CF3COOH adsorbed on bare W(110), coverage 0.88 per nm², intact / vdW-DF2 / shortest C(adsorbate)-W(surface) bond length: 2.27 Å